DFT results

compound; symmetry; case; functional; result
Sr2Ca2AsBiO; I4mm; under biaxial strain of +3% in the (110) plane; r²SCAN; "optical transition energy (median) 3.945 eV; energy relative to the unstrained structure 15.37 meV per atom; avg. in-plane stress (+ = tension) 2.954 GPa"
Ag2AsOF5; Imm2; under biaxial strain of +1% in the (001) plane; GGA-PBEsol; "optical transition energy (median) 9.091 eV; energy relative to the unstrained structure 0.416 meV per atom; avg. in-plane stress (+ = tension) 0.713 GPa"
Bi2AlS4I; C2/m; under biaxial strain of +2% in the (001) plane; r²SCAN; "optical transition energy (median) 4.232 eV; energy relative to the unstrained structure 5.081 meV per atom; avg. in-plane stress (+ = tension) 1.552 GPa"
BaAgAlF6; P312; pressure: 6 GPa; mTASK; optical transition energy (median) 19.86 eV
LuBiC3N6; R3; -; r²SCAN; optical transition energy (median) 5.742 eV
CaHfPb2O6; F-43m; -; GGA-PBEsol; optical transition energy (median) 6.008 eV
cubic perovskite LaAlO3; -; -; mBJ; optical transition energy (median) 9.734 eV
Pb3GeS2Se2; Cmmm; -; r²SCAN; optical transition energy (median) 2.743 eV
CdGeP2; P-4m2; -; mTASK; optical transition energy (median) 5.071 eV
InAl4BAs6; Cm; at the lattice parameters of InAl4BP6; GGA-PBEsol; optical transition energy (median) 4.448 eV
CO; Pnma; pressure: 0.5 GPa; HLE17; optical transition energy (median) 10.83 eV
Rb2GeBr3Cl2I; Cm; Cm order with 50% unlike pairs; PBE0; optical transition energy (median) 8.987 eV
Mg2Zn3S4Te; R3m; -; GGA-PBEsol; optical transition energy (median) 5.640 eV
Pb4SSe2Te; Cccm; -; HSE; optical transition energy (median) 2.928 eV
SbF3; Ama2; -; HLE17; optical transition energy (median) 8.466 eV
K6OSe2; P-3m1; under +4.5% shear between [1-100] and [0001]; LAK; "optical transition energy (median) 6.156 eV; energy relative to the unstrained structure 2.483 meV per atom; shear component of the stress tensor 0.609 GPa"
GaNbF8; Cmmm; -; rev-vdW-DF2; optical transition energy (median) 9.473 eV
Ga2F3; C2/m; -; GGA-PBEsol; optical transition energy (median) 5.029 eV
Pb2YNbO6; C2/m; at the lattice parameters of Pb2LaNbO6; r²SCAN; optical transition energy (median) 6.167 eV
Ga2AlB2N5; Imm2; under +1.8% shear between [010] and [001]; GGA-PBEsol; "optical transition energy (median) 8.867 eV; energy relative to the unstrained structure 1.914 meV per atom; shear component of the stress tensor 3.886 GPa"
BaLi4Sb2; R-3m; -; TASK; optical transition energy (median) 4.828 eV
ZnSeO4; I4_1/a; [100] axis strained uniaxially by +0.75%; r²SCAN+D3(BJ); optical transition energy (median) 9.750 eV
K2MgCl2I2; I4/mmm; at 0.5 GPa; r²SCAN; optical transition energy (median) 8.677 eV
quartz (SiO2); P3_221; under +3.6% shear between [11-20] and [0001]; LAK; "optical transition energy (median) 14.54 eV; energy relative to the unstrained structure 3.074 meV per atom; shear component of the stress tensor 2.183 GPa"